InGaZnO4 with an amorphous structure, O atom (bonded to 1 In, 1 Ga and 1 Zn; 2.33 Å from the defect) at interstitial H (charge +1; as a hydroxyl; nearest metals Ga at 2.4 Å, Zn at 2.4 Å, Zn at 2.5 Å, Zn at 2.8 Å and Ga at 2.9 Å); HSE06 on r2SCAN geometries (remark: such values missed their lab check; a learned potential made the glass); ¹⁷O quadrupolar coupling constant C_Q 5.15 MHz
SnBr4 on the (101) face of low-cristobalite SiO2 bearing 4.9 single silanol groups per nm², adsorbed without dissociation, 0.61/nm²; ωB97M-V//r2SCAN+rVV10 (remark: the same calculation in r2SCAN+rVV10 missed its lab check); binding energy to the surface (negative if bound) -0.61 eV